At the harmonic transition-state theory on optB88-vdW//rev-vdW-DF2 level, HF_ads → F_ads + H_ads on the (0001) surface of cobalt (remark: the same calculation in rev-vdW-DF2 missed its lab check on barriers) shows a log10 k_f(200 °C) in s⁻¹ of 7.9, a log10 k_f(300 °C) in s⁻¹ of 8.5, a log10 k_f(400 °C) in s⁻¹ of 8.9, a log10(k_rev/s⁻¹) at 300 °C, per site at unit coverages of 2.3 and a log10 of the reactive sticking probability at 300 °C of -3.4.
According to harmonic transition-state theory on rev-vdW-DF2, SiCl₃F* dissociation to SiCl₃* + F* on Si-terminated PtSi(011) (cell axes ordered b < a < c) (remark: this method missed its lab check on barriers) has a log10 k_f(200 °C) in s⁻¹ of 2.6, a log10 k_f(300 °C) in s⁻¹ of 4.3, a log10 k_f(400 °C) in s⁻¹ of 5.5, a log10(k_rev/s⁻¹) at 300 °C, per site at unit coverages of -6.6 and a log10 of the reactive sticking probability at 300 °C of -8.8.
At the harmonic transition-state theory on RPBE//rev-vdW-DF2 level, the reaction C₂H₅* → CH₃* + CH₂* on Al-terminated γ-TiAl(110) shows a log10 k_f(200 °C) in s⁻¹ of -2.6, a log10 k_f(300 °C) in s⁻¹ of 0.1 and a log10 k_f(400 °C) in s⁻¹ of 1.9.
At the harmonic transition-state theory on RPBE//rev-vdW-DF2 level, the reaction Ti(NH3)Br* → Ti(NH2)Br* + H* on N/Ti-terminated TiN(100) shows a log10 k_f(200 °C) in s⁻¹ of 6.0, a log10 k_f(300 °C) in s⁻¹ of 7.0, a log10 k_f(400 °C) in s⁻¹ of 7.7 and a log10(k_rev/s⁻¹) at 300 °C, per site at unit coverages of 0.9.
According to harmonic transition-state theory on rev-vdW-DF2, the reaction NH* → H* + N* on Si-terminated TiSi(210) (axes b < c < a) (remark: this method missed its lab check on barriers) has a log10 k_f(200 °C) in s⁻¹ of -1.2, a log10 k_f(300 °C) in s⁻¹ of 1.4, a log10 k_f(400 °C) in s⁻¹ of 3.2 and a log10(k_rev/s⁻¹) at 300 °C, per site at unit coverages of 3.4.
At the harmonic transition-state theory on r²SCAN+rVV10//rev-vdW-DF2 level, the reaction Ru(acac)* + H* → Ru* + Hacac* on Ru(10-15) (Hacac: acetylacetone (enol), acac: acetylacetonate) (remark: the same calculation in rev-vdW-DF2 missed its lab check on barriers; the saddle is only one stage's, and another may be higher; DFT didn't follow the whole path) shows a log10(k_f/s⁻¹) at 200 °C, per site at unit coverages of -7.0, a log10(k_f/s⁻¹) at 300 °C, per site at unit coverages of -3.5, a log10(k_f/s⁻¹) at 400 °C, per site at unit coverages of -0.9 and a log10(k_rev/s⁻¹) at 300 °C, per site at unit coverages of 3.1.
At the harmonic transition-state theory on rev-vdW-DF2 level, the dissociation of an adsorbed C6 chain into 2 adsorbed CCC fragments on the Al-terminated Al₃Ta(110) surface (chain-C6: a chain of bare carbon atoms) (remark: this method missed its lab check on barriers) shows a log10 k_f(200 °C) in s⁻¹ of 1.8, a log10 k_f(300 °C) in s⁻¹ of 3.8, a log10 k_f(400 °C) in s⁻¹ of 5.2 and a log10(k_rev/s⁻¹) at 300 °C, per site at unit coverages of -15.2.
According to harmonic transition-state theory on r²SCAN+rVV10//rev-vdW-DF2, the reaction SiCH3* → CH3* + Si* on Si-terminated CoSi2(111) precovered with 16.1 Si per nm² (surface cell area 1.12 nm²) (remark: the same calculation in rev-vdW-DF2 missed its lab check on clean surfaces' barriers) has a log10 k_f(200 °C) in s⁻¹ of -7.8, a log10 k_f(300 °C) in s⁻¹ of -4.1, a log10 k_f(400 °C) in s⁻¹ of -1.4 and a log10(k_rev/s⁻¹) at 300 °C, per site at unit coverages of -7.1.
At the harmonic transition-state theory on r²SCAN+rVV10//rev-vdW-DF2 level, bond cleavage in Mo(OH)Cl₄* yielding MoOCl₄* and H* on the Mo/N-terminated (001) facet of β-phase Mo₂N (remark: the same calculation in rev-vdW-DF2 missed its lab check on barriers; may include the slab's own magnetism) shows a log10 k_f(200 °C) in s⁻¹ of -1.2, a log10 k_f(300 °C) in s⁻¹ of 1.3 and a log10 k_f(400 °C) in s⁻¹ of 3.1.
According to harmonic transition-state theory on rev-vdW-DF2, IrH(PF₃)* → IrH* + PF₃* on Si-terminated IrSi(011) (b < a < c) (remark: this method missed its lab check on barriers; a much lower path may exist; only an estimate, as no saddle converged) has a log10 k_f(200 °C) in s⁻¹ of -8.0, a log10 k_f(300 °C) in s⁻¹ of -4.4, a log10 k_f(400 °C) in s⁻¹ of -1.8 and a log10(k_rev/s⁻¹) at 300 °C, per site at unit coverages of 4.5.
At the harmonic transition-state theory on optB88-vdW//rev-vdW-DF2 level, the reaction Rh(acac)(CO)2* + H* → Rh(CO)2* + Hacac* on Rh(111) precovered with 5.1 H per nm² (1.57 nm² cell, Hacac: acetylacetone (enol), acac: acetylacetonate) (remark: the same calculation in rev-vdW-DF2 missed its lab check on clean surfaces' barriers; the barrier may be too low, as DFT didn't follow the whole path; DFT didn't follow the whole path; may be too fast, as any rise to the separated fragments isn't counted) shows a log10(k_f/s⁻¹) at 200 °C, per site at unit coverages of -2.4, a log10(k_f/s⁻¹) at 300 °C, per site at unit coverages of 0.3 and a log10(k_f/s⁻¹) at 400 °C, per site at unit coverages of 2.2.
At the harmonic transition-state theory on RPBE//rev-vdW-DF2 level, the MoO₂(CH₃)Cl* + H* → MoO₂Cl* + CH₄* step on the (321) surface of Mo (remark: the saddle is only one stage's, and another may be higher; DFT didn't follow the whole path) shows a log10(k_f/s⁻¹) at 200 °C, per site at unit coverages of 0.2, a log10(k_f/s⁻¹) at 300 °C, per site at unit coverages of 2.5, a log10(k_f/s⁻¹) at 400 °C, per site at unit coverages of 4.1 and a log10(k_rev/s⁻¹) at 300 °C, per site at unit coverages of 1.9.
According to harmonic transition-state theory on r²SCAN+rVV10//rev-vdW-DF2, the decomposition SiF₃I* → SiF₂I* + F* over MnP-structured RhSi (011), Si termination, axes b < a < c (remark: the same calculation in rev-vdW-DF2 missed its lab check on barriers; further bonds break past the saddle) has a log10 k_f(200 °C) in s⁻¹ of 5.1, a log10 k_f(300 °C) in s⁻¹ of 6.3, a log10 k_f(400 °C) in s⁻¹ of 7.2, a log10(k_rev/s⁻¹) at 300 °C, per site at unit coverages of -5.3 and a log10 of the reactive sticking probability at 300 °C of -5.7.
At the harmonic transition-state theory on rev-vdW-DF2 level, the reaction Ni(PF3)4* → Ni(PF3)3* + PF3* on Si-terminated NiSi2(111) (remark: this method missed its lab check on barriers; only an estimate, as no saddle converged) shows a log10 k_f(200 °C) in s⁻¹ of -0.7, a log10 k_f(300 °C) in s⁻¹ of 1.7, a log10 k_f(400 °C) in s⁻¹ of 3.4, a log10(k_rev/s⁻¹) at 300 °C, per site at unit coverages of -0.4 and a log10 of the reactive sticking probability at 300 °C of -12.1.
At the harmonic transition-state theory on RPBE//rev-vdW-DF2 level, cyclo[CCH₂CH₂CHCHCH₂CH₂CH]* + * → cyclo[CCH₂CH₂CCHCH₂CH₂CH]* + H* over Ir(211) shows a log10 k_f(200 °C) in s⁻¹ of 9.7, a log10 k_f(300 °C) in s⁻¹ of 10.2, a log10 k_f(400 °C) in s⁻¹ of 10.6 and a log10(k_rev/s⁻¹) at 300 °C, per site at unit coverages of 7.4.
At the harmonic transition-state theory on r²SCAN+rVV10//rev-vdW-DF2 level, the reaction Al(EtCp)(CH3)* → Al(EtCp)* + CH3* on Al/Ir-terminated IrAl(110) (remark: the same calculation in rev-vdW-DF2 missed its lab check on barriers; close to its periodic image, so may depend on the cell's size; a lower path, on which other bonds change too, may exist; a much lower path may exist) shows a log10 k_f(200 °C) in s⁻¹ of -7.0, a log10 k_f(300 °C) in s⁻¹ of -3.8, a log10 k_f(400 °C) in s⁻¹ of -1.5 and a log10(k_rev/s⁻¹) at 300 °C, per site at unit coverages of -0.6.